Simulation summary

gaseous ReF6, name: rhenium hexafluoride | ωB97M-V//ωB97X-D3(BJ) | Re 5d character of the orbital vacated on vertical ionization 57 % | F 2p character of the orbital vacated on vertical ionization 38 % | proportion of the orbital losing an electron on vertical ionization that is not described by the free atoms' occupied shells 4 % | RMS radius of the orbital vacated by vertical ionization 1.4 Å